Computed values

## Al$_{2}$Ga$_{2}$HgMgS$_{6}$Se$_{2}$ (P1)
r2SCAN results
volume: 23.3 Å³ per atom

## Al$_{2}$Hf$_{3}$Zr (P-3m1)
HSE06 results
volume: 20.1 Å³ per atom